Calculated properties

wurtzite AlN, Pt substitutional on Al, charge +2, spin 1/2, about Cs symmetry, nucleus: Al with 4 N at 1.86 to 1.90 Å, 3.23 Å from the atom with the most spin, mean of 2 alike by r²SCAN on HSE06 geometries => ²⁷Al quadrupolar coupling constant 5.51 MHz, Voronoi atomic spin population ρ 0.011 electrons